SbBr3 (antimony(III) bromide) (Pnma, orthorhombic), (001) surface
functional: r2SCAN+rVV10
specific surface energy: 0.16 J m⁻²

tetragonal lead tungsten oxide
functional: DFT-r2SCAN
heat of formation: -2.08 eV/atom
expt.: formation enthalpy = -268.1 kcal/mol, or -1.938 eV/atom (stolzite)